{"formula": "UB2O6", "case": "free-standing 2D crystal", "xc": "N12", "E_vac − E_CBM [eV]": 5.69}
{"formula": "rhombohedral Al6BP7", "sg": "R3m", "case": "neutral P interstitial, 42-atom simulation cell, with respect to the elemental phases", "xc": "DFT (PBEsol)", "remark": "doubtful: a reported test of magnetic order or of stability may not show what is said of it", "E_form [eV]": -0.06}
{"formula": "Pb2SeTe", "sg": "P4/nmm", "case": "neutral Te vacancy, 32-atom cell, from the pure elements", "xc": "SevenNet-l3i5 (machine-learned potential)", "E_form [eV]": 1.54}
{"formula": "monoclinic AcLaTl2TeSe3", "sg": "Pm", "xc": "DFT-LDA", "remark": "doubtful: it includes the strain energy of another functional's geometry", "ΔH_mix relative to AcLaTl2Se4 (P2/m) and AcLaTl2Te4 (P2/m) [meV atom⁻¹]": 3.277}
{"formula": "orthorhombic H2NiC2N4", "sg": "Pnnm", "case": "Ni-site Bi, 1 out of 4", "xc": "PBEsol+SOC", "net magnetic moment of the simulation cell (spin only) [Bohr magnetons]": 5.002, "largest on-site spin moment [Bohr magnetons]": 1.384, "largest single-atom μ_orb (magnitude) [Bohr magnetons]": 0.137}
{"formula": "hexagonal SrPd3Au2", "sg": "P6/mmm", "xc": "HISS", "DOS within ~0.4 eV of EF [states/eV per atom]": 0.269}
{"formula": "hexagonal Ta2Ni3Zn", "sg": "P6_3/mmc", "xc": "SevenNet-0 (machine-learned potential)", "C44 [GPa]": 11.76, "VRH Poisson's ratio": 0.423, "polycrystalline longitudinal sound velocity [km/s]": 4.223, "aggregate shear-wave velocity VS [km/s]": 1.542, "Debye temperature (elastic) [K]": 219.2}
{"formula": "trigonal SrSbAsO6", "sg": "P312", "case": "neutral O vacancy, 27-atom host supercell", "xc": "HSE06 hybrid DFT", "average displacement of first-nearest-neighbor atoms away from the defect site [Å]": 0.025, "maximum host-atom displacement [Å]": 0.476}
{"formula": "trigonal Pt3ZrTeSe7", "sg": "P3m1", "case": "neutral Pt vacancy (site 3 of 3), 36-atom simulation cell, with respect to the elemental phases", "xc": "r2SCAN+D3(BJ)", "E_form [eV]": 2.79}
{"formula": "rhombohedral Pb6SnS7", "sg": "R-3", "case": "S-site Se (next to 5 Pb and 1 Sn), 7.14% Se substitution", "xc": "HSE06 hybrid DFT", "remark": "doubtful: the cells may differ in a second way, such as a distortion that only some of them made, so their differences needn't come from the stated change", "theoretical largest energy gap near the Fermi level [eV]": 0.732, "theoretical gap between the highest occupied and lowest unoccupied levels [eV]": 0.732}
{"formula": "tetragonal RhPtAg", "sg": "P4/nmm", "case": "Pt-site Ni, 25% Ni substitution", "xc": "AM05", "DOS within ~0.4 eV of EF [states/eV per atom]": 1.047}
{"formula": "Cs2Al2P2S", "sg": "C2/m", "case": "(010) surface, 4.0 Å film", "xc": "r2SCAN+SOC", "ionization potential [eV]": 3.44}
{"formula": "tetragonal Ca2MgAu", "sg": "P4/mmm", "xc": "HSE06 hybrid DFT", "DOS within ~0.4 eV of EF [states/eV per atom]": 0.598}
{"formula": "orthorhombic TaWSi", "sg": "Pnma", "case": "Ta-site Nb, 1 out of 8", "xc": "MS0", "remark": "doubtful: it includes the strain energy of another functional's geometry", "substitution energy E_sub [eV]": -0.25}
{"formula": "hexagonal Pd3In", "sg": "P6_3/mmc", "case": "(0001) facet, film thickness 9.1 Å", "xc": "HSE12", "theoretical energy band gap [eV]": 0.00}
{"formula": "tetragonal Ag3Cu2", "sg": "P4mm", "xc": "MS-PBEl", "theoretical energy band gap [eV]": 0.00}